Calculated properties

According to RPBE on rescaled r2SCAN geometries, an isolated [110] nanowire with a diameter of 1.46 nm, made of cubic PtAl2 (platinum dialuminide) (Fm-3m) (41-atom Al27Pt14 repeat unit) has a density of states at the Fermi level of 0.299 states/(eV atom).

According to r²SCAN, a free-standing 0.99 nm thick (010) film of ZrSi2 (Cmcm) (6 atomic layers, both faces Si-terminated and cut 2.14 Å above the next Zr layer) has a density of states at the Fermi level of 0.869 states/(eV atom).

According to r²SCAN, a free-standing 0.58 nm diameter [10-10] nanowire of TaSi2 (P6222) (15 atoms per repeat, as Ta5Si10) (remark: partly reconstructed from the ideal cut; another spin state competes) has a density of states at the Fermi level of 0.335 states/(eV atom).

According to PBEsol on rescaled r2SCAN geometries, an isolated [100] nanowire with a diameter of 1.32 nm, made of cubic ScAl (Pm-3m) (24-atom Al12Sc12 repeat unit) has a density of states at the Fermi level of 0.936 states/(eV atom).

At the GGA-PBEsol level, amorphous Ru36Al24N40 (melt-quenched) (remark: some light atoms bonded to each other; its elements have begun to separate, so it may depend on the cell's size; a learned potential made the glass) shows a density of states at the Fermi level of 0.47 states/(eV atom).

At the PBEsol + non-self-consistent spin-orbit coupling on rescaled r2SCAN geometries level, a freestanding 0.42 nm (10-11) film of hexagonal Re (rhenium) (P63/mmc) (slab of 4 atomic layers cleaved to leave Re 0.35 Å above the underlying plane on each face) shows a density of states at the Fermi level of 1.03 states/(eV atom).

At the GGA-PBEsol level, a-Ni72Al18O10 (melt-quench structure, spins initialised parallel) (remark: its elements have begun to separate, so it may depend on the cell's size; a learned potential made the glass) shows a density of states at the Fermi level of 1.2 states/(eV atom).

According to RPBE on rescaled r2SCAN geometries, an isolated [100] nanowire with a diameter of 0.98 nm, made of cubic Rh (rhodium) (Fm-3m) (21 atoms per period) (remark: functionals differ widely on its moments) has a density of states at the Fermi level of 1.91 states/(eV atom).

At the r2SCAN on PBEsol geometries level, a random distribution of Hf on the Sc sublattice of cubic Al3Sc (scandium trialuminide) (Pm-3m) (c = 2.9/100 per lattice site, or 12% relative to Sc sites only) shows a density of states at the Fermi level of 0.29 states/(eV atom).

At the PBEsol on rescaled r2SCAN geometries level, an isolated [111] nanowire with a diameter of 0.44 nm, made of cubic RuAl (ruthenium aluminide) (Pm-3m) (6-atom Al3Ru3 repeat unit) shows a density of states at the Fermi level of 0.677 states/(eV atom).

At the r2SCAN on PBEsol geometries level, randomly placed Zr atoms on Si sites in NiSi (Pnma) (12.0 per 100 lattice sites, or 24% of the Si sites) (remark: the lattice partly rebuilt itself on relaxing; a cell changed shape, which a film might not allow; not fully relaxed) shows a density of states at the Fermi level of 0.42 states/(eV atom).

According to LDA on PBEsol geometries, a random distribution of Pt on the Ru sublattice of hexagonal Ru (ruthenium) (P63/mmc) (defect-to-lattice-site ratio 12.0:100) has a density of states at the Fermi level of 0.78 states/(eV atom).

According to r²SCAN, a freestanding 1.35 nm (100) film of cubic HfN (hafnium nitride) (Fm-3m) (6-atomic-layer-thick film) has a density of states at the Fermi level of 0.250 states/(eV atom).

According to r2SCAN on PBEsol geometries, a-Ru54W36C10 (amorphized by a melt-quench cycle) (remark: a learned potential made the glass) has a density of states at the Fermi level of 0.72 states/(eV atom).

According to r2SCAN on PBEsol geometries, a-Ru60Si15O25 (amorphized by a melt-quench cycle) (remark: its elements have begun to separate, so it may depend on the cell's size; not fully relaxed; a learned potential made the glass) has a density of states at the Fermi level of 0.64 states/(eV atom).

According to GGA-PBEsol, randomly placed Mo atoms on Ir sites in Ir (Fm-3m) (5.8 per 100 lattice sites) has a density of states at the Fermi level of 0.86 states/(eV atom).